{"compound": "TiAl", "space_group": "P4/mmm", "system": "free-standing 1.83 nm thick (001) film, indices of the four-atom cell, 9 atomic layers, both faces Al-terminated", "method": "RPBE on rescaled r2SCAN geometries", "g(EF), electronic density of states per atom at the Fermi level [states/(eV atom)]": 0.806}